Simulation summary

* beryllium–sulfur neutral-atom pair in isolation, lowest electronic state found, spin-unrestricted: scalar-relativistic MP2 (remark: less sure, as one determinant describes the pair poorly; unlike r2SCAN's) net number of unpaired spins (0.07 Å apart) 0.00
* hafnium–iridium neutral-atom pair in isolation, lowest electronic state found, spin-unrestricted: scalar-relativistic r2SCAN net number of unpaired spins (0.45 Å apart) 1, net number of unpaired spins (0.5 Å apart) 1, net number of unpaired spins (0.7 Å apart) 3, net number of unpaired spins (0.8 Å apart) 3, net number of unpaired spins (0.9 Å apart) 3, net number of unpaired spins (1 Å apart) 1